{"compound": "bare β-Ga2O3(010)", "system": "ordered monolayer of the carboxylic acid C13H26O2 (R-COOH → RCOO* + H*, R = dodecyl, H* on a surface anion), 4.37 molecules per nm², 3 per cell", "method": "BEEF-vdW on rev-vdW-DF2 geometries", "remark": "not checked against measurements; the uncoated surface has a lower, rebuilt form", "average reaction energy per adsorbate (uncoated surface and gas as reference, negative = favourable) [eV]": -2.81}
{"compound": "bare Al(111) surface", "system": "ordered monolayer of the alkyne C6H10 (R-C≡CH → RCC* + ½ H2, R = butyl), Γ = 3.63 molecules nm⁻², 1/cell", "method": "rev-vdW-DF2", "remark": "not checked against measurements; a thicker slab binds a little more weakly", "average reaction energy per adsorbate (uncoated surface and gas as reference, negative = favourable) [eV]": -0.83, "energy change per unit area on reaction of the gas with the uncoated surface (negative if energy is released) [eV/nm²]": -3.0}